Crystal & Case & Functional & Remark & Initial-state Si 2p BE shift vs. the perfect crystal (avg. of 4 atoms, 2.5 Å from defect center) [eV] & Initial-state Si 2p BE shift vs. the perfect crystal (avg. of 6 atoms, 2.8 Å from defect center) [eV] & Initial-state Si 2p BE shift vs. the perfect crystal (avg. of 5 atoms, 4.5 Å from defect center) [eV] \\
\hline
diamond cubic Si & Ge_i, charge state +2 & r²SCAN & such values missed their lab check; one k-point can split like atoms by about 0.3 eV; the frozen core may make Si's shifts 10 to 20% too large & 1.16 & 0.96 & 0.54 \\